DFT results

Formula & Case & Method & Remark & Result \\
\hline
amorphous indium gallium zinc oxide (In:Ga:Zn = 2:3:1 in atomic ratio) with interstitial oxygen & at a site where it rests at charge 0 as a peroxide ion, with O bonded to Ga at 2.06 Å, Ga at 2.24 Å, In at 2.28 Å, and O bonded to In at 2.19 Å, In at 2.45 Å, Fermi level at the conduction band minimum, against ½O2 & DD-PBE0 & a learned potential made the glass; not checked against measurements, and a related check on crystals missed; one site in one model & charged-state formation energy (q = 0) 0.29 eV; charged-state formation energy (q = -2) -1.92 eV \\
gaseous Sn(OMe)⁺ & singlet, cation of: methoxotin & ωB97X-D3(BJ) & - & Sn–O separation 1.856 Å \\
Si$_{0.5}$Ge$_{0.5}$(100)-p(2×2) (clean, asymmetric-dimer model) & C atom (in C4H10Al; bonded to 3 H and C; one of 2 alike) of reacted AlEt3 (split into C4H10Al (on Ge) and C2H5 (on Si)), coverage 0.82 × 10¹⁴ cm⁻² & PBEsol ΔSCF on r2SCAN+rVV10 geometries & its lab check passed, but had no case like this; one random arrangement of the alloy; other products may be lower & C 1s BE (vs. E$_{vac}$ of the adsorbate-free surface, one-point calibration to experiment) 289.34 eV \\
amorphous Ga2O3 & Ga atom (bonded to 4 O; 3.18 Å from the defect) at an O vacancy (charge +2; the missing O was bonded to 3 Ga; nearest metals Ga at 2.4 Å, Ga at 2.4 Å, Ga at 3.0 Å, Ga at 3.2 Å and Ga at 3.5 Å) & DFT (r2SCAN) & such values missed their lab check; a learned potential made the glass; includes a lasting rearrangement of the glass & quadrupole interaction constant C_Q of the ⁷¹Ga nucleus 17.0 MHz; electric field gradient asymmetry parameter 0.65 \\